Calculated properties

compound, case, theory, H-Cl distance at the transition state (a bond that the reaction forms) [Å], Si-Ge distance at the transition state (a bond that the reaction forms) [Å], Ge-H distance at the transition state (a bond that the reaction breaks) [Å], Si-Cl distance at the transition state (a bond that the reaction breaks) [Å], lower bound on the transition state's imaginary frequency [cm-1]
"dimerized Ge(100)-(2×1), θ(H) = 1 ML, one H on every dimer atom", "reaction Ge-H* + Si2Cl6 → Ge-Si(SiCl3)Cl2* + HCl (ligand exchange on a hydrogen-ended surface; SiCl3 = trichlorosilyl), A = 1.28 nm² per surface cell", r2SCAN+rVV10, 1.88, 2.80, 1.83, 2.94, 511